First-principles data

With DD-PBE0 on HSE06 geometries, we obtain for the (La_Zr + Cl_O) complex in monoclinic ZrO₂ (charge -1, spin 1/2, on the O site with 3 Zr at a mean 2.09 Å, about C1 symmetry, nucleus: Zr with 7 O at 2.05 to 2.28 Å, 5.57 Å from the atom with the most spin) (remark: not checked against measurements) a quadrupole coupling eQVzz/h of ⁹¹Zr of -25.8 MHz.

With HSE06 hybrid DFT, we obtain for the (F_O + Al_Zr) complex in HfZrO₄ (No. 7) (polar orthorhombic phase, Hf and Zr in alternate (001) planes, charge +1, spin 1/2, on the O site with 2 Hf and 1 Zr at a mean 2.11 Å, about C1 symmetry, nucleus: Zr with 7 O at 2.08 to 2.26 Å, 3.6 Å from the atom with the most spin) (remark: a lower, rearranged state exists) a quadrupole coupling eQVzz/h of ⁹¹Zr of -16.2 MHz, a field-gradient asymmetry η of 0.55, a net spin on the atom (in its Voronoi cell) of -0.002 electrons, a net s spin on the atom (in its PAW sphere) of -0.001 electrons and a net d spin on the atom (in its PAW sphere) of -0.001 electrons.